| formula | symmetry | system | method | mean of the two principal surface stresses (tension positive) [N/m] |
|---|---|---|---|---|
| Nb3As | P42/n, #86 | (001) facet, outermost layer 2 Nb, subsurface NbAs | r2SCAN | 1.8 |
| Tl3BiCl6 | P42/m, #84 | (110) facet, outermost layer half a plane of Tl, subsurface Cl | r²SCAN+rVV10 | 0.1 |
| TaW | Imma | (011) surface, ending in Ta over W | r2SCAN | 3.8 |
| full-Heusler Pd2HfIn | - | (111) facet, outermost layer half a plane of In, subsurface Pd | r2SCAN | 2.2 |
| Sc5In2Te2 | Cmce, #64 | (100) facet, outermost layer Te, subsurface 2 Sc | r2SCAN | 1.3 |
| Ni5Ge3 | C2/c, #15 | (001) facet, outermost layer half a plane of Ge, subsurface Ni | r2SCAN | 2.0 |
| RhSbS | P213, #198 | (210) facet, outermost layer S, subsurface S and 2 Rh | r2SCAN | 1.0 |
| BiF5 (bismuth pentafluoride) | I4/m, #87 | (110) facet, outermost layer F, subsurface F and BiF | r²SCAN+rVV10 | -0.1 |